r2SCAN shifted to the HSE06 gap predicts that rhombohedral BiAlO3 [R-3c] has a refractive index at 589 nm (across c) of 2.54 and a refractive index at 589 nm (along c) of 2.58.